Q: What does PBEsol on HSE06 geometries give for the Hᵢ–Hᵢ complex in θ-Al₂O₃ [C2/m, monoclinic] (charge -1, spin 1/2, about C1 symmetry, nucleus: Al with 4 O at 1.76 to 1.83 Å and 1 H at 2.00 Å, 2.0 Å from the atom with the most spin) (remark: this charge is never the stable one; the isotropic part lacks core polarization)?
A: The isotropic ²⁷Al HFCC is 25.8 MHz and the ²⁷Al anisotropic hyperfine constant b (A∥ = a + 2b) is 7.72 MHz.

Q: What does DD-PBE0 on HSE06 geometries give for the Ti(Al)–S(N) complex in w-AlN (charge +1, spin 1/2, about Cs symmetry, nucleus: Al with 4 N at 1.85 to 1.94 Å, 2.72 Å from the atom with the most spin) (remark: the isotropic part lacks core polarization)?
A: The isotropic ²⁷Al HFCC is -2.05 MHz and the ²⁷Al anisotropic hyperfine constant b (A∥ = a + 2b) is 0.86 MHz.